{"compound": "SiO2/4H-SiC stack with (0001) and (000-1) interfaces", "system": "C atom (bonded to 3 Si at 1.78 Å; 2.0 Å from the defect's centre; 3.2 Å into the 4H-SiC from the interface at the C face (000-1) of 4H-SiC) at a Si vacancy (charge -3; spin moment 1 μB; 3.8 Å into the 4H-SiC from the interface at the C face (000-1) of 4H-SiC) in a stack", "method": "hybrid DFT (HSE06)", "remark": "one small model of the interface", "IAO-derived net atomic charge q(C) in the ground state [e]": -1.18}